Simulation summary

Within r2SCAN+rVV10, GePbC2 (#156) (at 2 GPa) is found to have a change in volume of -2.057 %.